Computed values

Within hybrid DFT (HSE06), monoclinic AlCl3 (space group C2/m) is found to have a calculated electronic band gap of 6.58 eV.
K2VO(P2O7) (space group P4bm) was studied in r2SCAN+U, where its K 3p PDOS per atom integrated over occupied states equals 6.0, its DOS-weighted average of E − E_VBM over occupied K 3p states equals -12.24 eV, its V 3d PDOS per atom integrated over occupied states equals 3.0, its DOS-weighted average of E − E_VBM over occupied V 3d states equals -3.41 eV, its P 3p PDOS per atom integrated over occupied states equals 1.1 and its DOS-weighted average of E − E_VBM over occupied P 3p states equals -6.44 eV.
Within DFT (r2SCAN), rhombohedral SrMg2Ag4Zn (space group R-3m) is found to have a ρλ product along the least favorable axis of 19.1 ×10⁻¹⁶ Ω m².
Within DFT (r2SCAN), tetragonal Na2MgGeS4 (space group I-4) is found to have an E_hull of 19 meV atom⁻¹, an energy of cohesion of 3.60 eV atom⁻¹ and a ρ_calc of 2.37 g/cm³.
Cs2PuI2Cl4 (space group I4/mmm) was studied in hybrid DFT (HSE06), where its calculated electronic band gap equals 1.97 eV.
Within DFT (r2SCAN), tetragonal YPt5Ge (space group P4/mmm) is found to have a perceptual lightness L* of 81, an a* value of -1, a b* value of -3 and a colour coordinate C* (CIELAB) of 3.
Within r2SCAN+U, cubic CaCu3Ga2Nb2O12 (space group Pn-3) is found to have a Vzz at the Ca nucleus of 0.00 ×10²¹ V/m², a Vzz at the Cu nucleus of -11.1 ×10²¹ V/m², an asymmetry parameter η of the Cu EFG tensor of 0.17, a Cu quadrupolar coupling constant CQ (absolute value) of 59.0 MHz, a highest NQR transition frequency for Cu of 29.6 MHz and a Vzz at the Ga nucleus of -0.49 ×10²¹ V/m².
Within DFT (r2SCAN), InGa6Al (space group Amm2) is found to have a heat of formation of 0.14 eV atom⁻¹.
orthorhombic ErAu (space group Cmcm) was studied in DFT (r2SCAN), where its first-neighbor distance r(Er–Au) equals 2.95 Å.
Within DFT (r2SCAN), In4GaSn (space group P4/mmm) is found to have a wavelength of the dip in reflectivity of 610 nm and a reflectivity at the dip wavelength of 84 %.
Within r2SCAN+U, K3Pu2O7 (space group Cmc21) is found to have an average partial charge on potassium by Bader partitioning of 0.86 e, an average partial charge on plutonium by Bader partitioning of 2.64 e and an average partial charge on oxygen by Bader partitioning of -1.12 e.
Within r2SCAN+rVV10 shifted to the HSE06 gap, triclinic RbCuInBr6 (space group P1) is found to have a calculated E_onset − Eg of 0.10 eV, a photon energy at which the direct absorption coefficient reaches 10 μm⁻¹ of 2.16 eV, a coefficient of direct absorption for 589 nm light of 0.00 per μm and an ideal solar cell efficiency η (thickness L = 0.5 μm, direct absorption) of 16.7 %.
rhombohedral LiSr3TaO6 (space group R-3c) was studied in DFT (r2SCAN), where its Ta 5d PDOS per atom integrated over occupied states equals 2.4, its DOS-weighted average of E − E_VBM over occupied Ta 5d states equals -3.11 eV, its O 2p PDOS per atom integrated over occupied states equals 5.2 and its DOS-weighted average of E − E_VBM over occupied O 2p states equals -1.54 eV.
Within r2SCAN shifted to the HSE06 gap, monoclinic RbNpO4 (space group P21/c) is found to have a long-wavelength index of refraction of 1.97, an electronic dielectric constant of 3.89, a 589 nm refractive index of 2.04, a Δn (long-wavelength limit) of 0.090, a birefringence value (Δn) at λ = 589 nm of 0.099 and an Abbe coefficient of 18.
Rb2AgCaI5 (space group Cmc21) was studied in r2SCAN+rVV10, where its first-neighbor distance r(Ag–I) equals 2.76 Å, its first-neighbor distance r(Ca–I) equals 3.09 Å and its first-neighbor distance r(Rb–I) equals 3.55 Å.
orthorhombic AgRuO3 (space group Pmmm) was studied in DFT (r2SCAN), where its Ag 4d PDOS per atom integrated over occupied states equals 9.7, its Ag 4d-band center vs. EF (occupied states) equals -3.33 eV, its Ru 4d PDOS per atom integrated over occupied states equals 5.8, its Ru 4d-band center vs. EF (occupied states) equals -4.01 eV, its O 2p PDOS per atom integrated over occupied states equals 4.8 and its O 2p-band center vs. EF (occupied states) equals -4.50 eV.